Calculated properties

With r²SCAN, we obtain for a neutral Al vacancy (site 4 of 4) in ordered Ga0.375Al0.625As in Cm (32-atom supercell, referenced to the pure elements) a defect formation enthalpy ΔHf of 4.43 eV. Calculations on Mn3Fe4 in I4mm with PBEsol (remark: doubtful) yield a magnetic moment per atom of 0.31 μB/atom. With r²SCAN, we obtain for a neutral Sc vacancy (site 2 of 2) in Sc4InN5 in R-3m (30-atom cell) (remark: doubtful: the moment doesn't fit the electron count, so bands are partly filled on this k-mesh) a net spin magnetic moment per cell of 1.935 Bohr magnetons and a highest spin moment of any atom of 0.359 Bohr magnetons. Calculations on substitutional N on the O site in fluorite AmO2 (substituted fraction x = 1/16) with PBEsol+SOC yield a net spin magnetic moment per cell of 36.34 Bohr magnetons, a highest spin moment of any atom of 4.814 Bohr magnetons and a largest absolute orbital contribution to an atom's magnetic moment of 1.625 Bohr magnetons. With r2SCAN+rVV10, we obtain for substitutional Ge on the Si site (next to 4 Mn and 1 Si) in MnFeSi4 in P4/mmm (substituted fraction x = 1/36) a density of electronic states g(E) within roughly 0.4 eV on either side of the Fermi level of 0.335 states/eV per atom, a spin polarization P close to the Fermi level of -6.96 %, a net spin magnetic moment per cell of 8.503 Bohr magnetons and a highest spin moment of any atom of 1.157 Bohr magnetons. With LDA, we obtain for the (010) facet of CuAlSSe in Cc (d_slab = 7.6 Å) (remark: doubtful: it includes the strain energy of another functional's geometry) a surface energy of 0.65 J/m2. Calculations on substitutional Pt on the Ru site in RuNi3Al4 in Cmmm (substituted fraction x = 1/4) with r²SCAN yield an a of 5.706 angstrom, a unit-cell edge length b of 8.309 angstrom, a c lattice constant of 4.135 angstrom, an avg. dopant–NN distance (14 neighbors) of 2.698 angstrom and a relative change in mean atomic volume of 0.607 %. Calculations on the (100) facet of B3N2P in I-4m2 (d_slab = 5.5 Å) with PBEsol+D3(BJ) (remark: doubtful: it includes the strain energy of another functional's geometry) yield a surface energy of 1.91 J/m2. With PBEsol, we obtain for the (110) surface of CoPd4Al5 in P4/mmm (4.2 Å film) a mean nearest-neighbour distance of 2.529 angstrom, a distance between the top and bottom atomic planes of the slab of 2.088 angstrom and a shortest interatomic distance d_min of 2.424 angstrom. With r²SCAN, we obtain for ScFeC2 in P4/nmm a volume per atom of 10.3 Å^3/atom. Calculations on AuInSSe in Cm with r²SCAN (remark: doubtful: this method may have relaxed the cell to another structure than the given one) yield a volume per atom of 27.0 Å^3/atom. Calculations on a neutral Zn vacancy in Zr2MnZn in P4/mmm (32 atoms per supercell) with r²SCAN yield a density of electronic states g(E) within roughly 0.4 eV on either side of the Fermi level of 0.839 states/eV per atom. With M06-2X, we obtain for ordered Hg0.25Zn0.75O in Pmn2_1 (remark: doubtful) a calculated largest gap near EF of 4.531 eV. Calculations on substitutional Cd on the Tl site (next to 3 F and 3 O) in Tl3TeO3F3 in R3 (substituted fraction x = 1/9) with DD-r2SCANH (remark: doubtful) yield a calculated largest gap near EF of 2.283 eV. Calculations on a two-dimensional (2D) nanosheet of ordered In0.5Al0.25Ga0.25S0.75Se0.25 with LDA (remark: doubtful) yield a direction-averaged hole mass mh (harmonic mean) of 3.288 m₀. Calculations on substitutional Sc on the Ag site in Ag2O3 in Fdd2 (substituted fraction x = 1/12) with HSE06 yield a calculated largest gap near EF of 1.649 eV and a calculated ε(lowest unoccupied) − ε(highest occupied) of 1.649 eV. With r²SCAN, we obtain for the (100) surface of Sc6CN2 in C2/m (13.7 Å film) a density of electronic states g(E) within roughly 0.2 eV on either side of the Fermi level of 0.667 states/eV per atom. Calculations on the (010) surface of Li3NbO4 in Pmn21 (11.2 Å film) with PBEsol yield a surface energy of 0.46 J/m2. With HISS, we obtain for the (10-10) facet of CrGe in P6/mmm (d_slab = 10.0 Å) (remark: doubtful) a work function Φ of 4.28 eV. With SevenNet-0 (machine-learned potential), we obtain for S substituting for Se (next to 1 Se) in LaSe2 in P21/c (1 in 16) a substitution energy E_sub of -0.01 eV. Calculations on La3Co in Pnma with PBEsol yield a volume per atom of 27.6 Å^3/atom. Calculations on PtOF2 in Pca2_1 with HSE06+D3 yield an electron band mass of 1.54 m₀. With SCAN+rVV10, we obtain for substitutional Si on the C site (next to 3 Ta and 3 Zr) in Zr2TaC2N in P3m1 (substituted fraction x = 1/8) a density of electronic states g(E) within roughly 0.4 eV on either side of the Fermi level of 0.233 states/eV per atom. With PBEsol, we obtain for Cs2Rh2NiS4 in Fmmm a ΔEf of -0.75 eV per atom.